Calculated properties

transition-state theory on rev-vdW-DF2//r2SCAN+rVV10 gives the reaction O-Hf(MeCp)2(OMe)* + H2S → O-Hf(MeCp)2(SH)* + MeOH (co-reactant's ligand exchange; following O-H* + Hf(MeCp)2Me(OMe) → O-Hf(MeCp)2(OMe)* + CH4; the grafted Hf is bonded to one O of the surface) on α-cristobalite SiO2(101) with 4.9 single silanols per nm² (1.63 nm² cell) (remark: r2SCAN+rVV10 missed its lab check on barriers; a higher saddle may lie on the way) a log10 of the reaction rate per free site in s⁻¹ from the gas at 1 Torr and 100 °C of -6.6, a log10 of the reaction rate per free site in s⁻¹ from the gas at 1 Torr and 200 °C of -4.7, a log10 of the reaction rate per free site in s⁻¹ from the gas at 1 Torr and 300 °C of -3.5, a log10 of the reaction rate per free site in s⁻¹ from the gas at 1 Torr and 400 °C of -2.6, a log k (base 10, s⁻¹) referenced to the adsorbed state, T = 100 °C of -1.5 and a log k (base 10, s⁻¹) referenced to the adsorbed state, T = 200 °C of 1.4.
transition-state theory on RPBE//r2SCAN+rVV10 gives the etch step Cl2(g) → Cl (held as an anion, near the surface but with no covalent bond to it) + Cl (on the site's own Si and its neighbour Si), with the surface's Si-Si (the named bond) parted (the first reaction of Cl2 near the Si-Si dimer bond of (*Ge)2(*SiCl)SiCl; Ge in place of two of the site's Si neighbours) on Cl-terminated Si(100)-(2×1), one Cl per dimer atom (1.18 nm² supercell) (remark: r2SCAN+rVV10 missed its lab check on barriers; another bond may react more easily) a log10 of the reaction rate per free site (s⁻¹) from the gas at 1 Torr and 25 °C of -19.8, a log10 of the reaction rate per free site (s⁻¹) from the gas at 1 Torr and 250 °C of -10.2 and a log10 of the reaction rate per free site (s⁻¹) from the gas at 1 Torr and 600 °C of -5.0.